Simulation summary

Crystal & Space group & Theory & ρ_calc [g/cm^3] & Mean nearest-neighbor separation [Å] & Length of lattice vector a [Å] & Unit-cell edge length b [Å] & c-axis length [Å] & Interaxial angle β in the conventional cell [deg] \\
\hline
monoclinic ordered PtSe0.5Te1.5 & C2/m, no. 12 & DFT (PBEsol) & 10.18 & 2.621 & 10.16 & 7.951 & 8.536 & 126.2 \\